First-principles data

When orthorhombic InOI (space group Pmmn, No. 59) is calculated with r2SCAN+rVV10, the theoretical direct band gap is 1.81 eV.

We ran PBE on CuNi2F6 (space group C2/m) and found that its ρ_calc is 4.68 g cm⁻³, its ΔE vs. competing phases is 38 meV/atom and its cohesive energy of the solid is 3.83 eV atom⁻¹.

We ran PBEsol+DMFT at 600 K on tetragonal FeO₂ (space group I4̄2d, No. 122) (double counting: following, kelvin: 600) and found that its magnetic-ion share of the DOS at whichever edge of that gap has the smaller share is 0.0 %.

We ran r2SCAN on orthorhombic Li₂MgGeO₄ (space group Imma, No. 74) and found that its modulus of rigidity is 92.7 GPa and its tensile modulus is 226 GPa.

We ran HSE06 on orthorhombic BaP₂O₃N₂ (space group Pmn2₁, No. 31) and found that its theoretical direct band gap is 6.24 eV.

We ran r2SCAN+U on monoclinic Na₂CrReO₆ (space group P2₁/c, No. 14) and found that its magnetic moment is 0.00 μ_B/atom.

When PH2Cl3 (space group R-3) is calculated with r2SCAN+D3, the magnetic moment is 0.00 μ_B/atom.

We ran r2SCAN+rVV10 on tetragonal Ba₂Eu₂P₂O (space group I4/mmm, No. 139) and found that its volume is 26.9 A^3/atom.

We ran r2SCAN+rVV10 on monoclinic HfTi₂N₃Cl₃ (space group P2/c, No. 13) and found that its magnetic moment is 0.00 μ_B/atom.

When rhombohedral Cs₃CoFeO₅ (space group R3m, No. 160) is calculated with r2SCAN+rVV10, the magnetic moment is 0.00 μ_B/atom.

We ran r2SCAN on orthorhombic Cr₂MnCoP₂ (space group Pmc2₁, No. 26) and found that its largest local moment is 2.68 μ_B and its magnetisation μ0M is 0.00 T.

When monoclinic K₃Cr₄F₁₂ (space group Pm, No. 6) is calculated with r2SCAN+U, the magnetic moment is 0.79 μ_B/atom.

We ran r2SCAN on α-quartz SiO₂ (space group P3₂21, No. 154) and found that its clamped-ion permittivity ε∞ computed with the r2SCAN functional is 2.38. In the lab, it shows an electronic permittivity of 2.4 (α-quartz).

When KSi2N3 (space group Imm2) is calculated with HSE06, the theoretical direct band gap is 4.42 eV.

We ran r2SCAN+rVV10 on chalcopyrite LiGaTe2 (space group I-42d) and found that its modulus of rigidity is 14 GPa and its tensile modulus is 37 GPa.

When rhombohedral Ca₂CuO₂Cl (space group R3̄m, No. 166) is calculated with r2SCAN, the ρ_calc is 3.24 g cm⁻³, the ΔE vs. competing phases is 2 meV/atom and the cohesive energy of the solid is 4.94 eV atom⁻¹.

When Li2IrTl (space group Fm-3m) is calculated with r2SCAN, the ρ_calc is 11.80 g cm⁻³, the ΔE vs. competing phases is 208 meV/atom, the cohesive energy of the solid is 3.15 eV atom⁻¹ and the density of states at the Fermi level is 0.28 per eV per atom.

We ran r2SCAN+rVV10 on Mg2CoH5 (space group P4/nmm) and found that its magnetic moment is 0.00 μ_B/atom.

When rhombohedral ordered PbSe₀.₂₅S₀.₇₅ (space group R3̄m, No. 166) is calculated with HSE06, the theoretical direct band gap is 0.78 eV.

When trigonal NiCoMnF₆ (space group P3̄1c, No. 163) is calculated with r2SCAN+U, the magnetic moment is 0.67 μ_B/atom.

When cubic NaLiO (space group P4̄3m, No. 215) is calculated with HSE06, the theoretical band-gap energy is 4.68 eV.

We ran r2SCAN+U on orthorhombic FeMoO(PO₄) (space group Imma, No. 74) and found that its largest local moment is 3.45 μ_B, its magnetisation μ0M is 0.00 T and its energy of the lowest non-ferromagnetic order relative to the ferromagnetic state is -122 meV per magnetic atom.

When orthorhombic RbFe₂F₆ (space group Pnma, No. 62) is calculated with r2SCAN+U, the ρ_calc is 3.90 g cm⁻³ and the ΔE vs. competing phases is -10 meV/atom.

When tetragonal Cs₂MnSnTe₄ (space group I4̄2m, No. 121) is calculated with PBE, the ρ_calc is 4.84 g cm⁻³, the ΔE vs. competing phases is 46 meV/atom and the cohesive energy of the solid is 2.85 eV atom⁻¹.

When scheelite-type NaReO₄ is calculated with r2SCAN+rVV10, the magnetic moment is 0.00 μ_B/atom.

We ran PBE on rhombohedral Ti₃W₂B₁₀ (space group R3̄m, No. 166) and found that its volume is 8.8 A^3/atom.

When scheelite-type BaMoO₄ (space group I4₁/a, No. 88) is calculated with PBE, the modulus of rigidity is 23 GPa and the tensile modulus is 61 GPa.

When tetragonal VZn₃ (space group P4/mmm, No. 123) is calculated with r2SCAN, the largest local moment is 1.69 μ_B, the magnetisation μ0M is 0.00 T, the magnitude of the spin polarization at the Fermi level is 0.0 % and the energy of the lowest non-ferromagnetic order relative to the ferromagnetic state is -73 meV per magnetic atom.

We ran r2SCAN on Sc2FeSi2 (space group C2/m) (no spin) and found that its modulus of rigidity is 83.2 GPa and its tensile modulus is 205 GPa.

We ran r2SCAN+U on monoclinic Na₂NiIO₆ (space group C2/c, No. 15) and found that its ρ_calc is 4.62 g cm⁻³ and its ΔE vs. competing phases is -36 meV/atom.

We ran r2SCAN+rVV10 on Tl4TeO5 (space group P-1) and found that its ΔEf is -0.99 eV atom⁻¹.

We ran r2SCANh on zinc-blende MgSe (space group F-43m) and found that its theoretical direct band gap is 3.87 eV, its ρ_calc is 3.27 g cm⁻³ and its ΔE vs. competing phases is 5 meV/atom. Experiment gives it a band gap of 4.05 eV (zinc blende, 300 K). Experiment gives MgSe (cubic) a density of 4.2 g/cm³.